Relaxed structures from a DFT study of Co at the Σ9 (114)[1-10] symmetric tilt grain boundary in fcc Rh

They can include metastable forms and reference structures, such as a clean host or a free molecule. Learned potentials proposed many of the starting structures, and made any amorphous part.

A bicrystal and its third vector (CoRh215, net moment 4.1 μB), relaxed in r2SCAN:
216
Lattice="10.7498 0 0 5.3749 11.4019 0.0068 0 0.0145 24.4873" pbc="T T T"
Rh 3.359 2.839 0.064
Rh 6.047 2.839 0.065
Rh 8.734 2.839 0.065
Rh 11.422 2.839 0.064
Rh 6.047 10.68 0.66
Rh 8.734 10.68 0.66
Rh 11.422 10.681 0.659
Rh 14.108 10.681 0.659
Rh 3.359 6.334 1.076
Rh 6.047 6.332 1.077
Rh 8.734 6.332 1.077
Rh 11.422 6.334 1.076
Rh 2.016 1.374 1.727
Rh 4.703 1.375 1.729
Rh 7.39 1.38 1.734
Rh 10.078 1.375 1.729
Rh 2.014 4.124 2.22
Rh 4.701 4.124 2.22
Rh 7.389 4.124 2.223
Rh 10.077 4.125 2.22
Rh 6.046 8.624 2.24
Rh 8.733 8.624 2.24
Rh 11.421 8.625 2.24
Rh 14.108 8.625 2.24
Rh 6.048 11.061 3.197
Rh 8.733 11.061 3.198
Rh 11.421 11.062 3.196
Rh 14.11 11.062 3.196
Rh 4.703 6.619 3.37
Rh 7.39 6.62 3.37
Rh 10.078 6.618 3.37
Rh 12.765 6.619 3.371
Rh 3.357 2.267 3.844
Rh 6.043 2.268 3.85
Rh 8.737 2.268 3.85
Rh 11.424 2.267 3.844
Rh 4.701 9.163 4.443
Rh 7.39 9.163 4.444
Rh 10.079 9.163 4.443
Rh 12.765 9.164 4.444
Rh 3.359 4.725 4.653
Rh 6.047 4.729 4.652
Rh 8.733 4.729 4.652
Rh 11.421 4.725 4.653
Rh 2.016 0.379 5.332
Rh 4.7 0.378 5.328
Rh 7.39 0.38 5.326
Rh 10.08 0.378 5.328
Rh 6.046 7.223 5.624
Rh 8.735 7.223 5.624
Rh 11.422 7.222 5.624
Rh 14.108 7.222 5.624
Rh 2.016 2.85 6.132
Rh 4.704 2.852 6.119
Rh 7.39 2.854 6.125
Rh 10.077 2.851 6.119
Rh 6.042 9.875 6.627
Rh 8.738 9.875 6.627
Rh 11.422 9.881 6.626
Rh 14.108 9.881 6.626
Rh 4.696 5.319 6.929
Rh 7.39 5.324 6.925
Rh 10.084 5.319 6.929
Rh 12.765 5.316 6.928
Rh 0.674 0.979 7.602
Rh 3.358 0.979 7.602
Rh 6.046 0.978 7.597
Rh 8.735 0.978 7.597
Rh 4.7 7.936 7.807
Rh 7.391 7.942 7.803
Rh 10.081 7.936 7.806
Rh 12.766 7.936 7.806
Rh 3.346 3.43 8.442
Rh 6.041 3.438 8.402
Rh 8.741 3.437 8.401
Rh 11.436 3.43 8.442
Rh 7.39 10.479 8.874
Rh 10.079 10.487 8.879
Rh 12.765 10.488 8.88
Rh 15.451 10.487 8.879
Rh 6.044 6.045 9.047
Rh 8.736 6.045 9.047
Rh 3.344 6.032 9.057
Rh 11.435 6.032 9.056
Rh 2.017 1.597 10.043
Rh 4.703 1.581 10.033
Rh 7.392 1.585 10.033
Rh 10.08 1.581 10.033
Rh 6.046 8.484 10.006
Rh 8.736 8.484 10.006
Rh 11.424 8.479 10.008
Rh 14.108 8.479 10.008
Rh 4.708 4.335 10.514
Rh 7.391 4.332 10.515
Rh 10.073 4.334 10.514
Co 12.765 4.347 10.512
Rh 6.047 10.774 11.172
Rh 8.734 10.774 11.172
Rh 11.42 10.772 11.175
Rh 14.111 10.772 11.175
Rh 3.352 6.412 11.575
Rh 6.045 6.432 11.579
Rh 8.736 6.431 11.579
Rh 11.429 6.411 11.575
Rh 3.34 2.916 12.151
Rh 6.04 2.887 12.187
Rh 8.74 2.887 12.187
Rh 11.44 2.916 12.151
Rh 4.701 8.561 12.314
Rh 7.39 8.567 12.31
Rh 10.078 8.56 12.313
Rh 12.765 8.558 12.314
Rh 2.015 0.762 12.879
Rh 4.697 0.756 12.886
Rh 7.39 0.751 12.887
Rh 10.083 0.756 12.886
Rh 4.703 5.104 13.327
Rh 7.39 5.1 13.323
Rh 10.078 5.105 13.327
Rh 12.766 5.106 13.32
Rh 6.046 10.056 13.952
Rh 8.734 10.056 13.952
Rh 11.42 10.057 13.955
Rh 14.11 10.057 13.955
Rh 2.016 2.809 14.468
Rh 4.698 2.807 14.475
Rh 7.391 2.804 14.479
Rh 10.083 2.807 14.475
Rh 6.049 7.306 14.472
Rh 8.734 7.307 14.472
Rh 11.422 7.304 14.472
Rh 14.11 7.304 14.472
Rh 2.015 0.368 15.422
Rh 4.701 0.368 15.427
Rh 7.391 0.367 15.427
Rh 10.079 0.368 15.427
Rh 3.359 4.806 15.617
Rh 6.046 4.807 15.614
Rh 8.735 4.807 15.614
Rh 11.422 4.806 15.617
Rh 4.704 9.164 16.079
Rh 7.391 9.165 16.076
Rh 10.079 9.164 16.079
Rh 12.766 9.163 16.075
Rh 3.358 2.264 16.677
Rh 6.045 2.264 16.679
Rh 8.736 2.264 16.679
Rh 11.423 2.264 16.678
Rh 4.702 6.703 16.893
Rh 7.389 6.703 16.892
Rh 10.077 6.703 16.893
Rh 12.764 6.702 16.892
Rh 6.047 11.052 17.558
Rh 8.732 11.052 17.558
Rh 11.42 11.051 17.559
Rh 14.109 11.051 17.559
Rh 2.016 4.203 17.868
Rh 4.703 4.203 17.866
Rh 7.391 4.203 17.865
Rh 10.078 4.203 17.866
Rh 6.047 8.579 18.361
Rh 8.734 8.579 18.361
Rh 11.422 8.579 18.361
Rh 14.109 8.579 18.361
Rh 2.015 1.551 18.861
Rh 4.701 1.551 18.86
Rh 7.39 1.551 18.859
Rh 10.078 1.551 18.861
Rh 3.36 6.107 19.165
Rh 6.047 6.107 19.164
Rh 8.734 6.107 19.164
Rh 11.422 6.107 19.165
Rh 7.391 10.455 19.831
Rh 10.078 10.455 19.832
Rh 12.766 10.455 19.831
Rh 15.454 10.455 19.832
Rh 3.359 3.49 20.047
Rh 6.046 3.49 20.047
Rh 8.734 3.491 20.047
Rh 11.421 3.49 20.047
Rh 4.702 7.996 20.644
Rh 7.389 7.996 20.645
Rh 10.076 7.996 20.644
Rh 12.764 7.996 20.645
Rh 0.671 0.945 21.115
Rh 3.359 0.945 21.115
Rh 6.046 0.946 21.113
Rh 8.734 0.946 21.113
Rh 4.702 5.388 21.295
Rh 7.39 5.388 21.295
Rh 10.077 5.388 21.295
Rh 12.765 5.388 21.295
Rh 2.015 2.949 22.249
Rh 4.703 2.949 22.249
Rh 7.39 2.949 22.248
Rh 10.077 2.949 22.249
Rh 6.046 9.852 22.264
Rh 8.733 9.852 22.265
Rh 11.42 9.852 22.262
Rh 14.108 9.852 22.262
Rh 3.36 7.103 22.763
Rh 6.047 7.103 22.763
Rh 8.734 7.103 22.763
Rh 11.421 7.103 22.763
Rh 2.016 0.654 23.407
Rh 4.703 0.656 23.408
Rh 7.39 0.655 23.407
Rh 10.078 0.656 23.408
Rh 4.703 5.005 23.832
Rh 7.39 5.005 23.832
Rh 10.078 5.005 23.832
Rh 12.766 5.005 23.833
Rh 4.703 8.574 24.424
Rh 7.39 8.573 24.424
Rh 10.078 8.574 24.424
Rh 12.766 8.574 24.422
